At the r2SCAN meta-GGA level, HfSn$_{3}$O$_{8}$ (I-42m, no. 121) (at 7.5 GPa) shows a hole effective mass m$_{h}$* harmonically averaged over directions of 1.517 mₑ.
At the DFT (PBE) level, chalcopyrite CuAlS2 (I-42d) (+1.5% uniaxial strain along [100]) shows a hole effective mass m$_{h}$* harmonically averaged over directions of 0.731 mₑ, an E$_{strain}$ of 0.765 meV/atom and a σ (uniaxial, tension positive) of 0.915 GPa. As measured, unstrained CuAlS2 (I-42d) has a hole mass of 1.1 m_e (single crystal, heavy holes, topmost valence band V1, from exciton translation mass 1.0-1.3, exciton reflectivity analysis).